Task: estimate the transition-state theory on HSE06-D3(BJ)//r2SCAN+rVV10 result for the reaction Mo(CO)6 → Mo(CO)5* + CO at a full inhibitor layer of 1-octanethiol (bound by OctSH + OH* → C8H17S* + H2O; 4.5 per nm²) on a-Al₂O₃ with a surface OH coverage of 7.2 per nm² (1.11 nm² cell, gas at 10 Pa) (remark: not checked against measurements; from a constrained structure, not a true saddle; one patch of a glass that a learned potential made; the final products' energy is unknown; the slab has a lower form; with estimated vibrations).
Answer: log10 of the net rate per site in s⁻¹ at 150 °C, ignoring competing reactions -50.7, log10 of the net rate per site in s⁻¹ at 250 °C, ignoring competing reactions -41.1 and log10 of the net rate per site in s⁻¹ at 350 °C, ignoring competing reactions -34.5

Q: What does transition-state theory on HSE06-D3(BJ)//r2SCAN+rVV10 give for the reaction O-H* + SiMe2(nBu)(NMe2) → O-SiMe2(nBu)* + HNMe2 (SiMe2(nBu)(NMe2) = butyl(dimethylamino)dimethylsilane) on methylated a-SiO₂ representing SiOCH, with surface densities of 2.8 nm⁻² for Si-CH₃ and 1.4 nm⁻² for OH (1.45 nm² cell, gas at 10 Pa) (remark: r2SCAN+rVV10 missed its lab check on sticking probabilities; one patch of a glass that a learned potential made; the slab may have a lower form)?
A: The log10 of the net rate per site in s⁻¹ at 150 °C, ignoring competing reactions is 0.9, the log10 of the net rate per site in s⁻¹ at 250 °C, ignoring competing reactions is 0.0, the log10 of the net rate per site in s⁻¹ at 350 °C, ignoring competing reactions is -0.6 and the log10 of the net rate per site in s⁻¹ at 450 °C, ignoring competing reactions is -1.0.

Task: estimate the transition-state theory on ωB97M-V//r2SCAN+rVV10 result for the reaction APTES → C9H22NO3Si* + H* (by N-H scission, opening one of the surface's Si-N bonds; APTES = (3-aminopropyl)triethoxysilane) on a-Si₃N₄ with 4.3 NH₂/nm² and 4.3 NH/nm² (1.16 nm² cell, gas at 10 Pa) (remark: r2SCAN+rVV10 missed its lab check on sticking probabilities; crowded by its periodic images; its edge-sharing tetrahedra may be unusually reactive; one patch of a glass that a learned potential made; the product can fall back, so it assumes a further step that takes 1 s; the slab has a lower form).
Answer: log10 of the net rate per site in s⁻¹ at 150 °C, ignoring competing reactions -3.6, log10 of the net rate per site in s⁻¹ at 250 °C, ignoring competing reactions -4.3, log10 of the net rate per site in s⁻¹ at 350 °C, ignoring competing reactions -6.1 and log10 of the net rate per site in s⁻¹ at 450 °C, ignoring competing reactions -7.4

Q: What does transition-state theory on HSE06-D3(BJ)//r2SCAN+rVV10 give for the reaction O-H* + SiPh(OMe)3 → O-SiPh(OMe)2* + MeOH (SiPh(OMe)3 = trimethoxy(phenyl)silane) on a-HfO₂ with a surface OH coverage of 6.7 per nm² (1.19 nm² cell, gas at 10 Pa) (remark: r2SCAN+rVV10 missed its lab check on sticking probabilities; includes a surface proton's move; one patch of a glass that a learned potential made; the saddle covers only part of the step)?
A: The log10 of the net rate per site in s⁻¹ at 150 °C, ignoring competing reactions is 4.0, the log10 of the net rate per site in s⁻¹ at 250 °C, ignoring competing reactions is 4.2, the log10 of the net rate per site in s⁻¹ at 350 °C, ignoring competing reactions is 3.8 and the log10 of the net rate per site in s⁻¹ at 450 °C, ignoring competing reactions is 2.9.

Q: What does transition-state theory on optB88-vdW//r2SCAN+rVV10 give for the reaction HfCl4 → HfCl3* + Cl* at a full inhibitor layer of butanal (bound by butanal → C4H7O* + ½ H2; 4.0 per nm²), less one molecule per cell, on pristine W(110) (1.48 nm² cell, gas at 10 Pa) (remark: not checked against measurements; the product can fall back, so it assumes a further step that takes 1 s; with estimated vibrations)?
A: The log10 of the net rate per site in s⁻¹ at 150 °C, ignoring competing reactions is 2.6, the log10 of the net rate per site in s⁻¹ at 250 °C, ignoring competing reactions is 2.2 and the log10 of the net rate per site in s⁻¹ at 350 °C, ignoring competing reactions is 1.9.

Q: What does transition-state theory on optB88-vdW//r2SCAN+rVV10 give for the reaction [C4H9S]* + Ru(chd)(CO)3 → [C4H9S]Ru(chd)(CO)2* + CO (Ru(chd)(CO)3 = tricarbonyl(1,3-cyclohexadiene)ruthenium) at a full inhibitor layer of butanethiol (bound by BuSH → C4H9S* + ½ H2; 5.7 per nm²), less one molecule per cell, on pristine Ru(0001) (1.57 nm² cell, gas at 10 Pa) (remark: not checked against measurements; from a constrained structure, not a true saddle; the final products' energy is unknown; the top may be a constrained point on the way into the layer; with estimated vibrations)?
A: The log10 of the net rate per site in s⁻¹ at 150 °C, ignoring competing reactions is -39.7, the log10 of the net rate per site in s⁻¹ at 250 °C, ignoring competing reactions is -32.5 and the log10 of the net rate per site in s⁻¹ at 350 °C, ignoring competing reactions is -27.6.

Task: estimate the transition-state theory on optB88-vdW//r2SCAN+rVV10 result for the reaction aniline → NHPh* + H* (by N-H scission, opening one of the surface's Si-Si bonds) on Si(100)-(2×1):OH,H (one pair per dimer, OH confined to one side of the dimer row) (1.18 nm² cell, gas at 10 Pa) (remark: r2SCAN+rVV10 missed its lab check on sticking probabilities; the product can fall back, so it assumes a further step that takes 1 s; the saddle covers only part of the step).
Answer: log10 of the net rate per site in s⁻¹ at 150 °C, ignoring competing reactions -6.3, log10 of the net rate per site in s⁻¹ at 250 °C, ignoring competing reactions -5.4, log10 of the net rate per site in s⁻¹ at 350 °C, ignoring competing reactions -6.1 and log10 of the net rate per site in s⁻¹ at 450 °C, ignoring competing reactions -7.1

Task: estimate the transition-state theory on optB88-vdW//r2SCAN+rVV10 result for the reaction PhCOOH → C7H5O2* + H* (by C-H scission; PhCOOH = benzoic acid) on pristine Mo(110) (1.12 nm² cell, gas at 10 Pa) (remark: r2SCAN+rVV10 missed its lab check on sticking probabilities; assumes that the H is carried off; with estimated vibrations).
Answer: log10 of the net rate per site in s⁻¹ at 150 °C, ignoring competing reactions 2.7, log10 of the net rate per site in s⁻¹ at 250 °C, ignoring competing reactions 4.1, log10 of the net rate per site in s⁻¹ at 350 °C, ignoring competing reactions 4.3 and log10 of the net rate per site in s⁻¹ at 450 °C, ignoring competing reactions 4.2

Q: What does transition-state theory on rev-vdW-DF2//r2SCAN+rVV10 give for the reaction [CH3S]* + HfCl4 → Cl* + [CH3S]HfCl3 at a full inhibitor layer of methanethiol (bound by MeSH → CH3S* + ½ H2; 6.1 per nm²), less one molecule per cell, on pristine Cu(111) (1.48 nm² cell, gas at 10 Pa) (remark: not checked against measurements; no saddle was found; the products lie above the transition state; with estimated vibrations)?
A: The log10 of the net rate per site in s⁻¹ at 150 °C, ignoring competing reactions is -6.8, the log10 of the net rate per site in s⁻¹ at 250 °C, ignoring competing reactions is -2.0 and the log10 of the net rate per site in s⁻¹ at 350 °C, ignoring competing reactions is 0.3.